{"compound": "Ta", "space_group": "Im3̄m", "system": "freestanding NW (wire axis ∥ [100], D = 1.06 nm), 16 atoms per unit cell, T = 300 K, transport along the wire axis", "method": "PBEsol + non-self-consistent spin-orbit coupling on rescaled r2SCAN geometries", "remark": "not checked against measurements; run without spin, though it may be magnetic", "ballistic conductance Gb with EF shifted by -0.2 eV [G₀]": 9.73, "ballistic conductance Gb with EF shifted by -0.1 eV [G₀]": 9.15, "ballistic conductance Gb with EF shifted by +0.1 eV [G₀]": 13.8, "ballistic conductance Gb with EF shifted by +0.2 eV [G₀]": 14.0}
{"compound": "initially clean monoclinic HfO₂(1̄11) with 6.9 HCl per nm² adsorbed", "system": "reaction HCl(g) → HCl(surface, split or whole), 1.31 nm^2 surface supercell", "method": "r2SCAN+rVV10", "remark": "not checked against measurements; a rebuilt layer, which a real surface needn't reach", "mean differential reaction energy over the range from zero to this coverage [eV]": -1.53, "mean ΔE_rxn from 5.3 nm⁻² up to this coverage [eV]": -0.88}